Al2In2NAs3 (P3m1), at the lattice parameters of In2Ga2NAs3; LDA; mean density of states in a window of roughly ±0.2 eV centred on EF: 0.102 states/eV per atom